First-principles data

1. amorphous Ga-Zn-O with Ga:Zn = 2:1, Ga atom (neighbours O at 1.79, 1.84, 1.88 and 1.90 Å; nearest metal Zn at 2.89 Å; 2.29 Å from the defect) at interstitial H (charge +1; as a hydroxyl; nearest metals Ga at 2.3 Å, Zn at 2.4 Å, Ga at 2.5 Å, Ga at 2.5 Å and Zn at 2.6 Å): LAK on r2SCAN geometries (remark: such values missed their lab check; a learned potential made the glass; the sign means little, as η is near 1) ⁷¹Ga quadrupole coupling C_Q (eQV_zz/h) 16.0 MHz, asymmetry parameter η of the electric field gradient tensor 0.90
2. amorphous In-Ga-O with In:Ga = 1:2, Ga atom (with a share of the trapped electrons; neighbours O at 1.83, 1.90 and 1.96 Å; nearest metal Ga at 2.41 Å; 2.01 Å from the defect) at an O vacancy (charge 0; the missing O was bonded to 3 Ga; nearest metals Ga at 1.6 Å, Ga at 2.0 Å, Ga at 2.1 Å, In at 3.3 Å and Ga at 3.4 Å): DFT (r2SCAN) (remark: such values missed their lab check; a learned potential made the glass; includes a lasting rearrangement of the glass) ⁷¹Ga quadrupole coupling C_Q (eQV_zz/h) -30.2 MHz, asymmetry parameter η of the electric field gradient tensor 0.29